Calculated properties

An H atom (neighbours In at 1.76 Å (which has 4 O), Zn at 2.08 Å (4 O); nearest O at 2.53 and 2.71 Å) at interstitial H (charge -1; as H on metal; nearest metals In at 1.8 Å, Zn at 2.1 Å, Ga at 2.7 Å, Zn at 3.1 Å and Ga at 3.5 Å) in amorphous In-Ga-Zn oxide (In:Ga:Zn = 3:2:1) was studied in LAK on r²SCAN geometries (remark: such values missed their lab check, which had only other elements; a learned potential made the glass; usually not the lowest form at this charge), where its electric quadrupole coupling constant C_Q of the ²H nucleus equals 0.061 MHz and its EFG tensor asymmetry equals 0.14. Within RPBE//r²SCAN+rVV10, the etch step ClF(g) → Cl (on the site's neighbour Si and a further Si) + F (on the site's own Si), with the surface's Si-Si parted, and Si-Cl formed (the first reaction of ClF near the Si-Si dimer bond of (*Si)2(*SiCl)SiCl) on dimerized Si(100)-(2×1) with one terminal Si-Cl bond per dimer atom (A_cell = 1.18 nm²) (remark: r2SCAN+rVV10 missed its lab check on barriers; a state is metallic, and so sensitive to the k-mesh; another bond may react more easily) is found to have a forward barrier from the adsorbed state of 0.89 eV, a transition-state energy minus the sum of the isolated reactant energies of 0.99 eV and an overall Ea (max. rise from any state to a later state) of 0.99 eV. Within r²SCAN on r²SCAN+rVV10 geometries, the adsorbed product of the step SiMe3* → SiMe2* + Me* (earlier: SiMe3(NMe2) dissociates at its bond to NMe2) on bare Pt(111) (coverage 0.94 per nm²) (remark: the program warned about the relaxation's electronic state; the product may have lower forms) is found to have a work function (WF) of the surface with the adsorbed species of 4.28 eV. The band of the umbrella of CH3 bonded to N (mixed with the antisymmetric deformation of CH3 bonded to N; 9 modes per cell) at the reacting site after the step Hf(NMe2)4 → Hf(NMe2)3* + NMe2* on clean Al(111) (1.1 nm² per periodic cell) was studied in rev-vdW-DF2 (remark: not checked against measurements; the product may have lower forms), where its IIR per cell (E ⊥ surface) equals 3.6 km/mol. the Mg-decorated (10-13)[1-210] symmetric tilt grain boundary in hcp Ru (on Ru sites, solute coverage 1.5 atoms/nm²) was studied in LAK + Landauer transport (remark: the same calculation in r2SCAN missed its lab check on pure metals' clean boundaries; may not be converged), where its additional specific resistance due to the solute equals 0.116 fΩ m², its areal resistance equals 0.434 fΩ m², its ⟨R⟩, average electron reflection probability equals 43.5 % and its Landauer–Büttiker conductance per unit area equals 1.001 ×10¹⁵ S/m². Within HSE06-D3//r²SCAN+rVV10, SiMe3(NMe2) adsorbed on β-Si3N4(0001) with 6.0 Si-H and 6.0 NH per nm² (coverage 0.67 per nm², intact) (remark: not checked against measurements) is found to have an Ead (negative values indicate attraction to the surface) of -0.69 eV. Within r²SCAN+rVV10, the band of the antisymmetric C-H stretch of CH2 bonded to C and O (the higher in wavenumber of 2 such; one mode per cell) at the reacting site after the step O-HfCl3* + glycol → O-HfCl2(OCH2CH2OH)* + HCl (earlier: HfCl4 binds at O-H and loses Cl as HCl) on alpha-cristobalite SiO2 (101) surface carrying 4.9 × 10¹⁴ single silanols/cm² (1.6 nm² per periodic cell) (remark: not checked against measurements; the product may have lower forms) is found to have an IIR per cell (E ⊥ surface) of 0.1 km/mol. Within binary-encounter-Bethe (BEB) theory on G0W0 levels//ωB97X-D3(BJ), gaseous MoCp2(OH) (name: bis(cyclopentadienyl)(hydroxo)molybdenum) (remark: not checked against measurements) is found to have an electron collisional ionisation rate coefficient in a Maxwellian plasma with kT_e = 2 eV of 3.1e-15 m³/s, an electron collisional ionisation rate coefficient in a Maxwellian plasma with kT_e = 3 eV of 1.5e-14 m³/s, an electron collisional ionisation rate coefficient in a Maxwellian plasma with kT_e = 5 eV of 6.6e-14 m³/s and an electron collisional ionisation rate coefficient in a Maxwellian plasma with kT_e = 10 eV of 2.7e-13 m³/s.